Computed values

r²SCAN run on wurtzite-derived Zn2SbN3 in Cmc21 finished: E_f = 0.02 eV per atom
r²SCAN run on trigonal Ti₂Nb₂Sb₂N₃ in P3̄m1, trigonal finished: E_f = -1.10 eV per atom
r²SCAN run on Mg2Ir2Al in I4/mmm finished: E_f = -0.66 eV per atom
r²SCAN+rVV10 run on monoclinic Zr₄Ti₂TaMoSe₁₆ in C2/m, monoclinic finished: E_f = -1.27 eV per atom
r²SCAN+U run on monoclinic Ti₂₂WO₄₈ (titanium tungsten oxide) in P2/m, monoclinic finished: E_f = -3.13 eV per atom
r²SCAN+rVV10 run on cubic Sr₂AuAs (strontium gold arsenide) in Fm3̄m, cubic finished: E_f = -1.10 eV per atom
r²SCAN+rVV10 run on Ba5Ge2N6 in C2/m finished: E_f = -0.71 eV per atom
r²SCAN run on orthorhombic Be₂SiS₂Cl₄ in Ibam, orthorhombic finished: E_f = -1.34 eV per atom
r²SCAN+rVV10 run on orthorhombic AgGaTeSe in I2₁2₁2₁, orthorhombic finished: E_f = -0.40 eV per atom
HSE run on tetragonal YZnAsO in P4/nmm, tetragonal finished: E_f = -1.96 eV per atom
r²SCAN run on triclinic Mg₁₁Ga₁₈S₃₆ (magnesium gallium sulfide) in P1, triclinic finished: E_f = -1.07 eV per atom
r²SCAN+rVV10 run on Na2Te in Fm-3m finished: E_f = -1.10 eV per atom [experiment: formation enthalpy -1.21 eV/atom (298 K)]
r²SCAN run on tetragonal TiNbN₂ (titanium niobium nitride) in I4₁/amd, tetragonal finished: E_f = -1.53 eV per atom
r²SCAN run on orthorhombic intermetallic YIrZn in Cmcm, orthorhombic finished: E_f = -0.73 eV per atom
r²SCAN run on orthorhombic Cd₂SnO₄ finished: E_f = -1.55 eV per atom
r²SCAN run on orthorhombic KGaAs₄ (potassium gallium arsenide) in Pnma, orthorhombic finished: E_f = -0.41 eV per atom
r²SCAN run on rhombohedral NiInRh₂O₆ (nickel indium rhodium oxide) in R3, rhombohedral finished: E_f = -1.14 eV per atom
r²SCAN run on BPH in R3m finished: E_f = -0.31 eV per atom
r²SCAN run on orthorhombic ScZr₂V₃N₃ (scandium zirconium vanadium nitride) in Pmmn, orthorhombic finished: E_f = -1.37 eV per atom
r²SCAN run on monoclinic intermetallic LaCuAl₃ in C2/m, monoclinic finished: E_f = -0.48 eV per atom
r²SCAN+rVV10 run on Sr8Zn4Ta3SbO20F4 in P1 finished: E_f = -3.02 eV per atom
r²SCAN run on rhombohedral BiMgO₃ (bismuth magnesium oxide) in R3, rhombohedral finished: E_f = -1.78 eV per atom
r²SCAN run on monoclinic Ni₇Pd₂B₈ (nickel palladium boride) in C2/m, monoclinic finished: E_f = -0.21 eV per atom
r²SCAN run on trigonal BiZnAsO₆ in P3̄1c, trigonal finished: E_f = -1.17 eV per atom
r²SCAN run on Zr2O3 in P-3m1 finished: E_f = -3.13 eV per atom
r²SCAN+rVV10 run on tetragonal Sc₃Hf₂N₅ (scandium hafnium nitride) in I4/mmm, tetragonal finished: E_f = -2.22 eV per atom
r²SCAN run on triclinic YMo₃O₆ (yttrium molybdenum oxide) in P1̄, triclinic finished: E_f = -2.36 eV per atom
r²SCAN run on triclinic KCa₂Ta₃O₁₀ (potassium calcium tantalum oxide) in P1̄, triclinic finished: E_f = -3.19 eV per atom
HSE run on orthorhombic K₂GeSiS₄ in Pmn2₁, orthorhombic finished: E_f = -0.89 eV per atom
r²SCAN run on tetragonal Co₃B (cobalt boride) in I4̄, tetragonal finished: E_f = -0.10 eV per atom
r²SCAN run on Ag2Ta2O7 in Fd-3m finished: E_f = -1.97 eV per atom
r²SCAN run on tetragonal LaAgOSe in P4/nmm, tetragonal finished: E_f = -2.22 eV per atom